{"compound": "Sn_In-H complex near the amorphous Al₂O₃/bixbyite In₂O₃(001) interface", "system": "distance to interface 1: 0.9 Å, bixbyite In₂O₃ side", "method": "HSE06 hybrid DFT", "remark": "one site in one model; not checked against measurements", "passivation reaction energy (negative if exothermic) exchanging atoms with H2 molecules (Fermi level at mid-gap of bixbyite In2O3) [eV]": -1.56}